Simulation summary

crystal & system & functional & remark & result \\
\hline
elementary step NH₃* → NH₂* + H* on CH₂CHCHCH₂-covered Ru(0001) with 2.0 preadsorbed CH₂CHCHCH₂ per nm² & cell cross-section 1.02 nm^2 & optB88-vdW//rev-vdW-DF2 & not checked against measurements & energy change of the surface reaction, each species adsorbed on its own -0.33 eV \\
surface reaction IrCl₃(ads) + AlH₂(ads) → AlH₂Cl(ads) + IrCl₂(ads) on Ir(111) & - & r²SCAN+rVV10//rev-vdW-DF2 & this method puts whole depositions too far uphill; a bond is so stretched that an adsorbate may be little more than its pieces & energy change of the surface reaction, each species adsorbed on its own -1.48 eV \\
reaction TiI4* + Si* → TiI3* + SiI* on Si-terminated C54-TiSi2(111) & - & RPBE//rev-vdW-DF2 & this method puts whole depositions too far uphill; the surface itself rearranges & energy change of the surface reaction, each species adsorbed on its own -0.43 eV \\
the reaction Ni(CH2CHCH2)(Cp)* → Ni(cyclo[CCHCHCHCH])(CH2CHCH2)* + H* on Al/Ni-terminated NiAl(110) & - & rev-vdW-DF2 & this method puts whole depositions too far uphill & energy change of the surface reaction, each species adsorbed on its own -0.82 eV \\
amorphous Ta₂O₅ with 4.7 OH/nm² & reaction [C2H5O]* + HfCl4 → Cl* + [C2H5O]HfCl3 at a full inhibitor layer of ethanol (bound by EtOH + OH* → C2H5O* + H2O; 4.7 per nm²), less one molecule per cell,, simulation cell cross-section 1.27 nm² & HSE06-D3(BJ)//r²SCAN+rVV10 & not checked against measurements; one patch of a glass that a learned potential made; the slab has a lower form & reaction energy to the adsorbed products, relative to the separated reactants -1.44 eV; reaction energy from the separated reactants to the separated products 0.05 eV \\
the reaction CH3C(O)CC(CH3)O* + O* → CH3C(O)CC(CH2)O* + OH* on Mo(110) & - & r²SCAN+rVV10//rev-vdW-DF2 & not checked against measurements & energy change of the surface reaction, each species adsorbed on its own 0.86 eV \\
the reaction EtCpH* → (EtCp)* + H* on Rh(111) & EtCpH: 1-ethylcyclopentadiene & rev-vdW-DF2 & not checked against measurements & energy change of the surface reaction, each species adsorbed on its own -0.62 eV \\
the reaction CCHCHCHC* → CHCHC* + CHC* on Al-terminated γ-TiAl(110) & - & r²SCAN+rVV10//rev-vdW-DF2 & not checked against measurements; the slab's lower magnetic state isn't used & energy change of the surface reaction, each species adsorbed on its own 0.40 eV \\
OSG (SiCOH) with two methyl groups per three Si atoms (modeled as Si₂₇C₁₈O₄₅H₅₄) & reaction Si-O + HCl → Si-Cl + H-O of one molecule with one Si-O bond, representative scissile bond of 1.62 Å, attacked Si center 4-fold coordinated by O, departing O 2-fold by Si with a bond angle of 145° & rev-vdW-DF2 on r²SCAN+rVV10 geometries & the same calculation in r2SCAN+rVV10 missed its lab check on reaction energies; the glass is a bond-switching model & energy change on reaction, starting from the free gas and the gas-free glass (negative when favoured) 0.54 eV \\
reaction SiCl₂* → SiCl* + Cl* on Ru/Si-terminated CsCl-type RuSi(110) & - & optB88-vdW//rev-vdW-DF2 & not checked against measurements & energy change of the surface reaction, each species adsorbed on its own 0.49 eV \\
dissociation of adsorbed Al(C₂H₅)F₂ into Al(C₂H₅)F* and F* on Al-terminated Al₃Ta(110) & - & r²SCAN+rVV10//rev-vdW-DF2 & this method puts whole depositions too far uphill & energy change of the surface reaction, each species adsorbed on its own 0.81 eV \\
elementary step MoO₂(NH)Br* → MoO₂Br* + NH* on the Mo/N termination of β-Mo₂N(001) & - & rev-vdW-DF2 & this method puts whole depositions too far uphill; the program warned about an electronic state & energy change of the surface reaction, each species adsorbed on its own 0.07 eV \\
scission of surface-bound Co(CO)₃(NO) into surface-bound Co(CO)₃ and NO on the Al/Co termination of CoAl(110) & - & optB88-vdW//rev-vdW-DF2 & this method puts whole depositions too far uphill & energy change of the surface reaction, each species adsorbed on its own -0.71 eV \\
amorphous Si₃N₄ slab bearing 4.3 NH₂ and 4.3 NH per square nanometer of surface & etch step (*N)2(*NH)Si(NH2) + H2O(g) → (*N)(*NH)Si(NH2)(OH) + *NH (H2O breaking the Si-N back bond (to *N)), surface Si with pre-reaction bonds to N of 1.71, 1.71, 1.81 and 1.85 Å, of which the 1.85 Å one breaks, lateral cell area 1.16 nm² & RPBE//r²SCAN+rVV10 & not checked against measurements; its edge-sharing tetrahedra may be unusually reactive; one patch of a glass that a learned potential made; one site of one small amorphous model; the surface is metastable, as it has a lower form & ΔE_rxn from isolated reactants to product -1.42 eV \\
amorphous SiO2 with 4.1 F per nm² & reaction F* + SiMe3(NMe2) → NMe2* + SiMe3F (SiMe3(NMe2) = (dimethylamino)trimethylsilane), 1.45 nm² cell & rev-vdW-DF2//r²SCAN+rVV10 & not checked against measurements; one patch of a glass that a learned potential made; the slab has a lower form & reaction energy to the adsorbed products, relative to the separated reactants -0.93 eV; reaction energy from the separated reactants to the separated products -0.56 eV; reaction energy for desorption of the gaseous product 0.38 eV \\
TiN(111), with a full layer of O in the places of the next N, and H on one O in three & reaction Ru(tmm)(CO)3 → Ru(tmm)(CO)2* + CO (Ru(tmm)(CO)3 = tricarbonyl(trimethylenemethane)ruthenium) at a full inhibitor layer of trimethoxy(propyl)silane (bound by Si(nPr)(OMe)3 + H* → SiC5H13O2* + CH4O; 1.8 per nm²), 1.62 nm² cell & r²SCAN+rVV10 & not checked against measurements & reaction energy to the adsorbed products, relative to the separated reactants 1.43 eV \\
reaction Ta(N(CH3)2)2(NH2)* → Ta(N(CH3)2)(NH2)* + N(CH3)2* on N-terminated ε-TaN(10-11) & - & rev-vdW-DF2 & this method puts whole depositions too far uphill & energy change of the surface reaction, each species adsorbed on its own -0.34 eV \\
F-Si(100) surface (2×1, 1 F on each dimer atom) & etch step (*Si)CF3 → *SiF + CF2(g) (CF2 leaving; once the site has reacted with 2 F2; C in place of the reacting Si atom), supercell cross-section 1.18 nm² & rev-vdW-DF2//r²SCAN+rVV10 & r2SCAN+rVV10 missed its lab check on desorption; may include the relief of strain in an etched pit; other bonds change too & reaction energy (products separated) 1.24 eV; energy required to desorb the volatile reaction product 0.33 eV \\
Hf₂Si₂O₅N₂ in non-crystalline form & reaction Si-N + H2O → Si-OH + H-N of one molecule with one Si-N bond, mean value for 3 representative bonds & PBE0-D3(BJ) on r²SCAN+rVV10 geometries & the same calculation in r2SCAN+rVV10 missed its lab check on reaction energies; a learned potential made the glass; the search is unsure in glasses with a metal; many such bonds gave no path; at some sites the attacked bond doesn't fully break & energy change on reaction, starting from the free gas and the gas-free glass (negative when favoured) 0.57 eV \\
H-covered GaN(0001), with one In atom in the nearest like top site that isn't bonded to the site & reaction H* + H* → H2(g) (recombinative desorption) at two neighbouring top atoms (Ga-H and Ga-H), H on three top atoms in four, 1.05 nm² cell & rev-vdW-DF2//r²SCAN+rVV10 & not checked against measurements & overall reaction energy, products separated 2.22 eV \\
aminated m-HfO₂(001) (3.8 μ-NH₂ and 3.8 μ-OH per nm²) & reaction BuSH → SBu* + H* (by S-H scission; BuSH = butanethiol), simulation cell cross-section 1.06 nm² & r²SCAN+rVV10 & not checked against measurements; the slab has a lower form & E(adsorbed products) − E(separated reactants), with the surface annealed -0.81 eV \\
dissociation of adsorbed SiCl₂F₂ into SiClF₂* and Cl* on Si-terminated TaSi₂(101̄2) & - & rev-vdW-DF2 & not checked against measurements & energy change of the surface reaction, each species adsorbed on its own -0.93 eV \\
NH₃* + O* -> NH₂* + OH* step on the Al-terminated RuAl(100) slab & - & r²SCAN+rVV10//rev-vdW-DF2 & not checked against measurements & energy change of the surface reaction, each species adsorbed on its own -0.44 eV \\
RhH(PF₃)_ad → Rh(PF₃)_ad + H_ad on RhSi(011) (MnP-type, Si-terminated, axes b < a < c) & - & optB88-vdW//rev-vdW-DF2 & this method puts whole depositions too far uphill & energy change of the surface reaction, each species adsorbed on its own 0.11 eV \\